regular C-C bond with added F near the interface of SiO2 on the polar faces of 4H-SiC (model 4), depth 1.1 Å in the 4H-SiC, SiO$_2$ on Si-face (0001), interface 1 | r2SCAN meta-GGA (remark: one site in one model; the passivant doesn't stay bonded at the defect; the defect moves or rebonds away from this site; not checked against measurements) | binding energy (positive if bound) relative to interstitial F 7.2 Å into the 4H-SiC (Fermi level at the VBM of 4H-SiC) 3.31 eV